First-principles data

compound	system	functional	remark	size of the quadrupole coupling C_Q of ¹⁷O (mean over 30 sites) [MHz]	size of the quadrupole coupling C_Q of ¹⁷O (lowest of 30 sites) [MHz]	size of the quadrupole coupling C_Q of ¹⁷O (highest of 30 sites) [MHz]	scatter (1σ) of the size of the quadrupole coupling C_Q of ¹⁷O (over 30 sites) [MHz]	size of the quadrupole coupling C_Q of ¹⁷O (mean over the 4 sites where it's bonded to 2 In) [MHz]	size of the quadrupole coupling C_Q of ¹⁷O (mean over the 8 sites where it's bonded to 2 In and 1 Zn) [MHz]
indium zinc oxide (amorphous, 1 In per 1 Zn)	hydroxyl's O at interstitial H (charge -1; with two electrons trapped on metals)	HSE06 on r²SCAN geometries	such values missed their lab check; a learned potential made the glass; most sites may ionize in a larger cell; some sites aren't minima in HSE06; most sites include a lasting rearrangement of the glass; most sites are probably less stable than at charge +1	5.31	2.64	7.23	1.18	6.32	4.73